Simulation summary

## MeOH adsorbed on Ru(0001), with a quarter layer of O in hcp hollows (2×2), molecularly adsorbed at 0.99 per nm²
r²SCAN+rVV10 results
remark: not checked against measurements
E<sub>ads</sub> (negative for stable adsorption): -1.16 eV

## ZrCl<sub>4</sub>/fluorinated α-Al<sub>2</sub>O<sub>3</sub>(0001) (15.3 bridging F nm⁻²), molecularly adsorbed at 0.73 per nm²
rev-vdW-DF2//r²SCAN+rVV10 results
remark: not checked against measurements
E<sub>ads</sub> (negative for stable adsorption): -0.30 eV

## SiH<sub>3</sub>Cl on am-SiO<sub>2</sub> with a surface OH concentration of 4.1×10¹⁴ cm⁻², molecularly adsorbed at 0.69 per nm²
ωB97M-V//r²SCAN+rVV10 results
remark: the same calculation in r2SCAN+rVV10 missed its lab check; one small patch, and a learned potential made the glass; the surface is metastable, as it has a lower form
E<sub>ads</sub> (negative for stable adsorption): -0.60 eV

## WOCl<sub>4</sub> on the 2×1 reconstructed Si(100) surface terminated by one Cl per dimer atom, molecularly adsorbed at 0.85 per nm²
ωB97M-V//r²SCAN+rVV10 results
remark: not checked against measurements
E<sub>ads</sub> (negative for stable adsorption): -0.52 eV

## acetic acid adsorbed on bare anatase TiO2(101), coverage 0.86 per nm², intact
RPA@PBEsol//r²SCAN+rVV10 results
E<sub>ads</sub> (negative for stable adsorption): -1.08 eV

## N<sub>2</sub> adsorbed on Mo(110) with an Si precoverage of 16.9 nm⁻², surface cell area 1.12 nm²
optB88-vdW//rev-vdW-DF2 results
remark: the same calculation in rev-vdW-DF2 missed its lab check on clean surfaces
adsorption energy (negative values indicate binding): -0.16 eV

## MoF<sub>6</sub> adsorbed on the hydroxylated (-111) surface of monoclinic HfO<sub>2</sub> carrying 2.3 terminal OH, 2.3 bridging OH and 2.3 H<sub>2</sub>O per nm², molecularly adsorbed at 0.76 per nm²
RPBE-D3//r²SCAN+rVV10 results
remark: not checked against measurements; a bond of the surface opens
E<sub>ads</sub> (negative for stable adsorption): -1.22 eV

## dicobalt hexacarbonyl tert-butylacetylene adsorbed on β-Si3N4(0001) with 6.0 F and 6.0 NH per nm², molecularly adsorbed at 0.67 per nm²
HSE06-D3//r²SCAN+rVV10 results
remark: not checked against measurements
E<sub>ads</sub> (negative for stable adsorption): -0.91 eV